According to PBE+D3(BJ), Cl substituting for S (site 2 of 3) in TaPtS3Se (space group P3m1) (1 in 12) has a substitution energy of 0.8 eV.
At the DFT (PBEsol) level, the (100) surface of AgCu2AuSn2 (space group I4mm) (4.1 Å film) shows a density of states within about 0.2 eV of the Fermi level of 0.431 states/eV per atom.
According to DFT (PBEsol), a (100)-oriented surface of costibite (CoSbS) (7.2 Å thick layer) has a mean distance to the nearest neighbour of 2.214 Å, a distance between the film's outermost nuclei of 5.441 Å and a shortest distance between two atoms of 2.076 Å.
According to PET-OMat-S+D3(BJ) (machine-learned potential), Zr2N2ClBr (space group R3m) has an energy of formation of -2.0 eV per atom.
At the DFT (PBE) level, O substituting for C (next to 6 Zr) in Zr3TaAl2C2 (space group P3m1) (1 in 8) (remark: doubtful: it includes the strain energy of another functional's geometry) shows a substitution energy of -3.5 eV.
At the SCAN level, SnTiGe₄Si₂O₁₆ (space group Pmm2, #25) (remark: doubtful: it includes the strain energy of another functional's geometry) shows an energy of mixing from SnGe2SiO8 and TiGe2SiO8 in the Pmmn structure of 2.811 meV/atom.
According to LAK, TaNbV2O10 (space group Pm) (remark: doubtful: it includes the strain energy of another functional's geometry) has an energy of mixing from Ta3NbO10 and NbV3O10 in the Pm structure of 13.93 meV/atom.
At the DFT-LDA level, a (110)-oriented surface of chalcopyrite InCuSe<sub>2</sub> (space group I-42d) (6.1 Å thick layer) shows a calculated smallest direct gap of 0.960 eV. In the lab, bulk InCuSe2 (chalcopyrite, I-42d) shows a band gap of 1.04 eV (300 K).